Calculated properties

Compound, Symmetry, System, Theory, Remark, Result
Cu2SiSSe2, #36, -, DFT-LDA, -, average electron effective mass 0.15 m₀
CuInSnTe2Se2, #1, -, DFT (PBEsol), -, mixing energy relative to CuInSnTe4 and CuInSnSe4 in the I-4 structure 4.626 meV/atom
SnSi10C, #6, "neutral antisite Si on the Sn sublattice (SiSn), relative to the pure elements, supercell of 72 atoms", MS1, doubtful: it includes the strain energy of another functional's geometry, formation enthalpy -0.66 eV
B19 MoIr, Pmma, -, optB88-vdW, -, mean density of states in a window of roughly ±0.4 eV centred on EF 0.724 states/eV per atom
In5AlAs4Sb2, P3m1, "neutral In vacancy (site 2 of 5), 36-atom cell", r2SCAN meta-GGA, "doubtful: the moment doesn't fit the electron count, so bands are partly filled on this k-mesh", M_tot per cell 1.883 Bohr magnetons; largest single-site spin moment (m_max) 0.272 Bohr magnetons
BeZn2SeTe2, #156, "(11-20) facet, film thickness 8.2 Å", HSE06 hybrid DFT, -, surface energy γ 0.28 J/m²
Rb2LiTiCl6, #164, -, HSE12s, -, average electron effective mass 3.68 m₀
Ba5Ca, P-62m, -, OFR2, doubtful: it includes the strain energy of another functional's geometry, E_f 0.03 eV per atom
Y3ZnAl2, #164, -, r2SCAN meta-GGA, -, unit-cell edge length a 5.080 Å; unit-cell parameter c 12.44 Å; crystallographic density Dx 4.612 g/cm³; average nearest-neighbor distance 3.090 Å; minimum distance between any two atoms 3.084 Å
CaMgZn2Al, I-4m2, "(100) surface, 8.4 Å film", SevenNet-l3i5 (machine-learned potential), -, surface energy γ 0.67 J/m²
Ru2Al3, #139, "Cu substitutional on Ru (CuRu), sublattice concentration 1/10", rVV10, doubtful: it includes the strain energy of another functional's geometry, substitutional energy 1.23 eV
CeCu2In, Fm-3m, "Au substituting for Cu, 1 in 16", DFT (PBEsol), -, mean density of states in a window of roughly ±0.4 eV centred on EF 2.062 states/eV per atom